CdCl2 in R-3m, -1.2% biaxial strain in the (0001) plane by PBE+D3(BJ) (remark: doubtful) => lattice thermal conductivity in the c direction at room temperature 0.867 W/m·K
orthorhombic SrGa₄ in Fmmm, No. 69 by DFT-PBEsol => a 6.214 angstrom, cell length b 6.231 angstrom, c-axis length 10.62 angstrom, crystallographic density Dx 5.922 g/cm³, average nearest-neighbor distance 2.711 angstrom, average nearest-neighbor distance around Sr (CN = 16) 3.399 angstrom